Calculated properties

W (Im-3m), free-standing 1.65 nm diameter [111] nanowire, 37 atoms per repeat by r²SCAN (remark: this method missed its lab check on elements' work functions) → work function Φ 4.67 eV
NiSi2 (Fm-3m), free-standing 0.62 nm thick (111) film, 6 atomic layers, both faces Si-terminated and cut 0.78 Å above the next Ni layer, with 8 F atoms/nm² adsorbed in an ordered layer on the top face by r²SCAN (remark: this method missed its lab check on elements' work functions) → average work function of the top and bottom surfaces 6.15 eV
initially bare Mo(110), after adsorbing 1.2 F per nm², 0.84 nm² cell by rev-vdW-DF2//r2SCAN+rVV10 (remark: r2SCAN+rVV10 missed its lab check on level shifts) → WF 4.80 eV, ΔWF vs. unmodified surface 0.02 eV
initially unpassivated copper (110) surface with chlorine adsorbed to an areal density of 1.4 atoms/nm², 0.72 nm² cell by rev-vdW-DF2//r2SCAN+rVV10 (remark: r2SCAN+rVV10 missed its lab check on level shifts) → WF 5.16 eV, ΔWF vs. unmodified surface 0.44 eV
tantalum(III) nitride (P-6m2), unsupported 0.72-nm-thick nanosheet with (0001) faces, made, 5 atomic layers, both faces Ta-terminated, with 6.7 O atoms/nm² adsorbed in an ordered layer on the top face by RPBE on rescaled r2SCAN geometries (remark: this method missed its lab check on elements' work functions) → average work function of the top and bottom surfaces 5.00 eV
MoSi2 (I4/mmm), free-standing 0.59 nm thick (101) film, 6 atomic layers, both faces Si-terminated and cut 0.99 Å above the next Mo layer, with 7.4 F atoms/nm² adsorbed in an ordered layer on the top face by r²SCAN (remark: this method missed its lab check on elements' work functions) → average work function of the top and bottom surfaces 5.02 eV
an adlayer of SiF on Si-terminated ZrSi2(021) (axes c < a < b), 0.92 nm² cell by rev-vdW-DF2 (remark: lies above a mixture of thinner and denser layers in rev-vdW-DF2) → Φ(θ = 13.1 nm⁻²) 6.60 eV, average Bader charge per adsorbate at a coverage of 13.1 nm⁻² -0.07 e
dipalladium silicide (P-62m), free-standing wire, 0.79 nm across and running along [0001],, 12 atoms per repeat, as Pd8Si4 by PBEsol on rescaled r2SCAN geometries (remark: this method missed its lab check on elements' work functions) → work function Φ 4.67 eV
an adlayer of MeCp on Ru(0001), 1.02 nm² cell by rev-vdW-DF2 → Φ(θ = 1.0 nm⁻²) 4.36 eV, average Bader charge per adsorbate at a coverage of 1.0 nm⁻² -0.34 e, Φ(θ = 2.0 nm⁻²) 3.79 eV, average Bader charge per adsorbate at a coverage of 2.0 nm⁻² -0.43 e, Φ(θ = 2.9 nm⁻²) 3.46 eV, average Bader charge per adsorbate at a coverage of 2.9 nm⁻² -0.51 e
IrAl intermetallic (Pm-3m), unsupported 0.64-nm-thick nanosheet with (110) faces, made, 3 atomic layers, with 7.9 Cl atoms/nm² adsorbed in an ordered layer on the top face by r²SCAN (remark: this method missed its lab check on elements' work functions) → average work function of the top and bottom surfaces 5.20 eV
initially unpassivated aluminum (100) surface with oxygen adsorbed to an areal density of 0.8 atoms/nm², 1.27 nm² cell by rev-vdW-DF2//r2SCAN+rVV10 (remark: a rebuilt layer, which a real surface needn't reach; r2SCAN+rVV10 missed its lab check on level shifts) → WF 4.33 eV, ΔWF vs. unmodified surface -0.11 eV
an adlayer of NH2 on Sc/Si-terminated ScSi(010) (axes c < a < b), 1.16 nm² cell by rev-vdW-DF2 (remark: the surface itself rearranges; lies above a mixture of thinner and denser layers in rev-vdW-DF2) → Φ(θ = 11.2 nm⁻²) 2.65 eV, average Bader charge per adsorbate at a coverage of 11.2 nm⁻² -0.67 e
NH3* on Al/Ni-terminated NiAl(110), 0.94 nm² cell by rev-vdW-DF2 → Φ(θ = 1.1 nm⁻²) 3.89 eV, average Bader charge per adsorbate at a coverage of 1.1 nm⁻² -0.05 e, Φ(θ = 2.1 nm⁻²) 3.14 eV, average Bader charge per adsorbate at a coverage of 2.1 nm⁻² -0.08 e, Φ(θ = 3.2 nm⁻²) 2.68 eV, average Bader charge per adsorbate at a coverage of 3.2 nm⁻² -0.11 e
pseudomorphic Pt/V(110), 2 monolayers by r2SCAN+rVV10 (remark: the slab's magnetism may be an artefact) → WF 5.93 eV, shortest distance between the first layer and substrate V atoms 2.58 angstrom, Bader charge per atom in the first layer -0.42 e, layer-resolved Hirshfeld spin moment per atom of the top layer, absolute value 0.00 μB, d-band center (εd) of the topmost layer relative to EF -2.34 eV
one Na adatom on free-standing graphene with a H-saturated four-atom hole (one C and its three neighbours removed), one H per each of 6 edge atoms, where it lands, in a periodic sheet of 74 atoms by r2SCAN+rVV10 → Φ (atom side) 3.47 eV
bare TiN(100), inhibitor layer of pyrrole (bound by pyrrole → C4H4N* + ½ H2), 1.78 nm² cell, 0.6 molecules per nm² by r2SCAN+rVV10 → electron work function 3.14 eV
Ir(111), with a quarter layer of O in fcc hollows (2×2), 1.02 nm² cell by rev-vdW-DF2//r2SCAN+rVV10 → WF 5.85 eV
an adlayer of atomic Hf on Hf/N-terminated HfN(100), 1.03 nm² cell by rev-vdW-DF2 (remark: lies above a mixture of thinner and denser layers in rev-vdW-DF2; the program warned about an electronic state) → Φ(θ = 10.7 nm⁻²) 4.14 eV, average Bader charge per adsorbate at a coverage of 10.7 nm⁻² 0.19 e
Si-terminated NbSi2(10-12) with an adlayer of OH, 1.53 nm² cell by rev-vdW-DF2 (remark: the surface itself rearranges) → Φ(θ = 13.7 nm⁻²) 3.89 eV, average Bader charge per adsorbate at a coverage of 13.7 nm⁻² -0.80 e
C6H6* adlayer on β-Mo2N(001) (Mo/N termination), 1.62 nm² cell by rev-vdW-DF2 (remark: at best metastable in rev-vdW-DF2; a forced packing, past saturation) → Φ(θ = 3.1 nm⁻²) 3.46 eV, average Bader charge per adsorbate at a coverage of 3.1 nm⁻² -0.65 e, Φ(θ = 3.7 nm⁻²) 3.54 eV, average Bader charge per adsorbate at a coverage of 3.7 nm⁻² -0.46 e
cyclopentadienyl (Cp) adlayer on Al/Sc-terminated Al3Sc(111), 1.16 nm² cell by rev-vdW-DF2 → Φ(θ = 0.9 nm⁻²) 4.12 eV, average Bader charge per adsorbate at a coverage of 0.9 nm⁻² -0.59 e, Φ(θ = 1.7 nm⁻²) 3.99 eV, average Bader charge per adsorbate at a coverage of 1.7 nm⁻² -0.61 e, Φ(θ = 2.6 nm⁻²) 4.00 eV, average Bader charge per adsorbate at a coverage of 2.6 nm⁻² -0.61 e
initially unpassivated nickel (100) surface with sulfur adsorbed to an areal density of 4.2 atoms/nm², 0.96 nm² cell by RPBE//r2SCAN+rVV10 (remark: its electronic state is in doubt; r2SCAN+rVV10 missed its lab check on level shifts) → WF 5.05 eV, ΔWF vs. unmodified surface 0.27 eV
pseudomorphic Nb/Pt(100), 1 monolayer by r2SCAN+rVV10 → WF 4.88 eV, shortest distance between the first layer and substrate Pt atoms 2.78 angstrom, Bader charge per atom in the first layer 0.59 e, layer-resolved Hirshfeld spin moment per atom of the top layer, absolute value 0.05 μB, d-band center (εd) of the topmost layer relative to EF 0.60 eV
an adlayer of OH on Pt(111), 1.29 nm² cell by rev-vdW-DF2 (remark: at best metastable in rev-vdW-DF2) → Φ(θ = 7.0 nm⁻²) 6.19 eV, average Bader charge per adsorbate at a coverage of 7.0 nm⁻² -0.34 e, Φ(θ = 15.5 nm⁻²) 6.38 eV, average Bader charge per adsorbate at a coverage of 15.5 nm⁻² -0.30 e